Os (osmium) (P63/mmc, No. 194), N hopping between interstitial positions, along the slowest direction, in the (001) plane; r2SCAN+rVV10 + harmonic transition-state theory on rescaled r2SCAN geometries and vibrations (remark: the same calculation in r2SCAN missed its lab check on diffusivities; reaching this path from the most stable site may cost more); base-10 logarithm of the diffusivity D (m²/s) at 100 °C -28.9; base-10 logarithm of the diffusivity D (m²/s) at 400 °C -18.8; base-10 logarithm of the diffusivity D (m²/s) at 800 °C -14.1; effective activation energy of diffusivity, −kB d(ln D)/d(1/T), at 400 °C 1.69 eV; log10 of the diffusion pre-exponential factor D0 (m²/s) at 400 °C -6.1
TiB2 (titanium diboride) (P6/mmm, No. 191), F hopping between interstitial positions, along the fastest diffusion direction, in the (001) plane; r2SCAN + harmonic transition-state theory (remark: not checked against measurements; most of the impurity would be trapped at vacancies, so a measured diffusivity would be lower); base-10 logarithm of the diffusivity D (m²/s) at 100 °C -22.6; base-10 logarithm of the diffusivity D (m²/s) at 400 °C -15.4; base-10 logarithm of the diffusivity D (m²/s) at 800 °C -12.0; effective activation energy of diffusivity, −kB d(ln D)/d(1/T), at 400 °C 1.20 eV; log10 of the diffusion pre-exponential factor D0 (m²/s) at 400 °C -6.3
ZrSi2 (zirconium disilicide) (Cmcm, No. 63), Cl hopping between interstitial positions, Cl on the Si site with that atom kicked out in the ground state, along the fastest diffusion direction, [100]; r2SCAN+rVV10 + harmonic transition-state theory on rescaled r2SCAN geometries and vibrations (remark: not checked against measurements; one saddle of the network is mostly a move of host atoms, with an assumed prefactor; most of the impurity would be trapped at vacancies, so a measured diffusivity would be lower; reaching this path from the most stable site may cost more); base-10 logarithm of the diffusivity D (m²/s) at 100 °C -22.9; base-10 logarithm of the diffusivity D (m²/s) at 400 °C -15.8; base-10 logarithm of the diffusivity D (m²/s) at 800 °C -12.6; effective activation energy of diffusivity, −kB d(ln D)/d(1/T), at 400 °C 1.17 eV; log10 of the diffusion pre-exponential factor D0 (m²/s) at 400 °C -7.1
additional F atom in a-Ir45Ta55, avg. over cells, w/o tunneling; RPBE + harmonic transition-state theory on rescaled r2SCAN geometries and vibrations (remark: not checked against measurements; a site's energy may be too low, if the glass itself settled; a most stable site has a host atom moved to another place, and a lower one may have been missed; the search's rougher settings may have chosen the wrong site or path; an unconverged hop may be higher; for H in metallic glasses such barriers are mostly above the measured ones; a learned potential made the glass; may be off by several orders of magnitude); decimal logarithm of diffusivity D in m²·s⁻¹ at T = 25 °C -43.9; decimal logarithm of diffusivity D in m²·s⁻¹ at T = 100 °C -36.5; decimal logarithm of diffusivity D in m²·s⁻¹ at T = 400 °C -23.2